First-principles data

rhombohedral N2 Sn1 Zn1 in R3m, neutral Sn on the Zn site (Sn_Zn), supercell of 28 atoms by DFT-PBEsol => theoretical E_LUMO − E_HOMO 0.000 eV
chalcopyrite CdGeAs₂, neutral As on the Ge site (As_Ge), supercell of 32 atoms by PBE+D3(BJ) => theoretical E_LUMO − E_HOMO 0.000 eV
cubic Br3 I1 Si1 Sr4 in P4̄3m, neutral Br-site vacancy (V_Br), supercell of 36 atoms by DFT (LDA) => theoretical E_LUMO − E_HOMO 0.000 eV
hexagonal Mo1 S4 W1 in P6̄m2, Sb-on-Mo substitution (Sb_Mo), biaxial ε_∥ = -1% on (0001), doping level 1/4 by DFT-HSE06 (remark: doubtful: the step to a band edge, which was taken from another method's bands, may not hold here) => theoretical E_LUMO − E_HOMO 0.000 eV
trigonal Al1 As6 Ga4 In1 in P3m1, neutral As-site vacancy (V_As) (site 1 of 6), supercell of 36 atoms by DFT (LDA) => theoretical E_LUMO − E_HOMO 0.000 eV
monoclinic Ge5 Si1 in Cm, P-on-Si substitution (P_Si), +1.5% (112̄0) biaxial strain ({110} of the parent cubic lattice), 1 out of 4 replaced by DFT-PBE => theoretical E_LUMO − E_HOMO 0.000 eV
trigonal Ge7 Sn1 in P3m1, neutral Ge on the Sn site (Ge_Sn), biaxially strained by +3% in the (0001) plane, cell of 32 atoms by HSE03 => theoretical E_LUMO − E_HOMO 0.000 eV
Si-XII by PBE0 => theoretical E_LUMO − E_HOMO 0.000 eV
orthorhombic Cu2 S1 in Cmcm, P-on-S substitution (P_S), sublattice concentration 1/8 by DFT-PBE => theoretical E_LUMO − E_HOMO 0.000 eV
SnWO5 in Cm, In substituting for Sn (site 2 of 3), 1 in 6 by DFT-HSE06 => theoretical E_LUMO − E_HOMO 2.009 eV, net spin magnetization integrated over the cell 1 Bohr magnetons, maximum local spin moment 0.856 Bohr magnetons
rhombohedral Cl1 Sb1 Sn2 in R3̄m, S-on-Cl substitution (S_Cl), sublattice concentration 1/7 by DFT-PBE => theoretical E_LUMO − E_HOMO 0.000 eV
rhombohedral Br1 N1 Sr2 in R3̄m, C-on-N substitution (C_N), sublattice concentration 1/7 by DFT-PBE => theoretical E_LUMO − E_HOMO 0.416 eV